When a BaSnS(102) slab [P4/nmm, No. 129] is calculated with r2SCAN+rVV10 (remark: perhaps lowered by a distortion), the surface energy σ is 0.22 J/m2. We ran DFT-r2SCAN on the (211) surface of La3Ga3Al2O12 [Ia-3d] (remark: may be polar) and found that its surface energy σ is 1.53 J/m2. We ran r2SCAN+rVV10 on a K<sub>5</sub>InSe<sub>4</sub>(010) slab [Pmn2<sub>1</sub>, No. 31] and found that its surface energy σ is 0.22 J/m2. When the (321) surface of RbKZn3Te4 [Ima2] is calculated with r2SCAN+rVV10, the surface energy σ is 0.32 J/m2. When an ordered GaSb<sub>0.5</sub>As<sub>0.5</sub>(120) slab [Pna2<sub>1</sub>, No. 33] is calculated with r2SCAN+rVV10, the surface energy σ is 0.65 J/m2. We ran r2SCAN+rVV10 on an ordered GeSe<sub>0.5</sub>S<sub>0.5</sub>(10-17) slab [R3m, No. 160] and found that its surface energy σ is 0.36 J/m2. We ran DFT-r2SCAN on a Li<sub>3</sub>La<sub>3</sub>Bi<sub>4</sub>(211) slab [I-43d, No. 220] (remark: may be polar) and found that its surface energy σ is 0.60 J/m2. We ran DFT-r2SCAN on a Ca<sub>2</sub>TlIn(111) slab [Fm-3m, No. 225] and found that its surface energy σ is 0.73 J/m2.